Task: estimate the DFT (PBEsol) result for CsKMoOF5 (space group Imm2) (-1% biaxial strain in the (010) plane).
Answer: volume 19.1 Å³ per atom

Q: What does PET-OMat-S (machine-learned potential) give for the Ag-Cu-Ni-Sn compound AgCu4NiSn2 (space group Pmm2)?
A: The volume is 15.0 Å³ per atom.

Task: estimate the PET-OMat-S (machine-learned potential) result for ordered Hf0.75Ti0.25Fe2 (space group R3m) (+1.5% (10-10) biaxial strain).
Answer: volume 14.0 Å³ per atom

Task: estimate the SevenNet-0 (machine-learned potential) result for the Co-Cu compound CoCu11 (space group C2/m).
Answer: volume 11.8 Å³ per atom